First-principles data

Task: estimate the r2SCAN result for IrSc2Y (space group Pnma).
Answer: site moments (Sc) 0.05 μB

Q: What does r2SCAN give for Ru3AgO12 (space group R3c)?
A: The site moments (Ag) is -0.03 μB and the site moments (Ru) is 0.13 μB.

Q: What does r2SCAN give for Pd5RhFe2 (space group Pbam)?
A: The site moments (Fe) is 3.51 μB and the site moments (Rh) is 1.00 μB.

Q: What does r²SCAN+U+rVV10 give for CrK4Br6 (space group C2/c)?
A: The site moments (Cr) is 3.60 μB.

Task: estimate the r²SCAN+U+rVV10 result for IrNiKBr6 (space group P312).
Answer: site moments (Ni) 1.64 μB and site moments (Br) 0.04 μB

Task: estimate the r2SCAN result for Ru2TaHf (space group P4/mmm).
Answer: site moments (Ru) 0.23 μB

Q: What does r2SCAN give for Pd5Rh (space group Cmmm)?
A: The site moments (Rh) is 1.34 μB.

Q: What does r²SCAN+U+rVV10 give for TiIn3Br6 (space group P21/c)?
A: The site moments (Ti) is 0.89 μB.

Q: What does r2SCAN give for PaMn4CuS8 (space group R3m)?
A: The site moments (Cu) is -0.13 μB and the site moments (Pa) is 0.09 μB.

Q: What does r2SCAN give for Hf2FeNi (space group P4/mmm)?
A: The site moments (Hf) is -0.18 μB, the site moments (Fe) is 1.52 μB and the site moments (Ni) is 0.22 μB.

Task: estimate the r2SCAN result for AcUPu2O8 (space group Pmmm).
Answer: site moments (U) 0.76 μB and site moments (Pu) 3.73 μB

Task: estimate the r2SCAN result for ZnIrRhCa2 (space group Imm2).
Answer: site moments (Rh) 0.34 μB and site moments (Ir) 0.28 μB

Q: What does r²SCAN+U give for Cs7Np3O6Cl12 (space group I-43d)?
A: The site moments (Np) is 1.07 μB and the site moments (O) is -0.06 μB.

Q: What does r2SCAN give for NpRb3F8 (space group I4/mmm)?
A: The site moments (Np) is 1.79 μB.

Q: What does r2SCAN give for FeNb (space group Pm-3m)?
A: The site moments (Nb) is -0.43 μB and the site moments (Fe) is 1.85 μB.

Task: estimate the r2SCAN result for Pt7Ni4Fe (space group P-1).
Answer: site moments (Fe) 3.40 μB

Task: estimate the r2SCAN result for LaVNiP2 (space group I-4m2).
Answer: site moments (La) 0.17 μB, site moments (V) 1.41 μB, site moments (Ni) -0.04 μB and site moments (P) -0.05 μB

Task: estimate the r2SCAN result for Ga3MgBa3 (space group P63/mmc).
Answer: site moments (Mg) 0.06 μB

Task: estimate the r²SCAN+rVV10 result for Ti2Cs5S6 (space group C2/c).
Answer: site moments (Ti) 0.36 μB

Task: estimate the r2SCAN result for Cr2GeVSe6 (space group R3).
Answer: site moments (V) 1.86 μB

Q: What does r²SCAN+rVV10 give for Y10Os2Br15 (space group P-1)?
A: The site moments (Os) is -0.04 μB.

Task: estimate the r²SCAN+U result for SnMnLaBaO6 (space group Cm).
Answer: site moments (Mn) 3.36 μB

Task: estimate the r2SCAN result for Np2SrN4 (space group I41/amd).
Answer: site moments (Np) 1.77 μB and site moments (N) -0.13 μB

Task: estimate the r2SCAN result for Al2Pt8Ni (space group C2/m).
Answer: site moments (Ni) 0.88 μB